Crystal, Symmetry, Case, Theory, Remark, Migration volume (along c) [Å³], Vineyard attempt frequency (along c) [THz], Magnitude of the saddle's imaginary frequency (along c) [THz]
HfAl3, I4/mmm, "hafnium self-interstitial (Hf_i), D022 structure", r2SCAN meta-GGA, not checked against measurements; its lowest form is Hf on Al's site plus Al interstitial; a lower path may exist, 8.4, 28, 3.1